First-principles data

Within SOGGA, La2YCu3O6 (C2/m) (remark: doubtful: it includes the strain energy of another functional's geometry) is found to have an energy of mixing from YCuO2 and LaCuO2 in the R-3m structure of 7.361 meV/atom.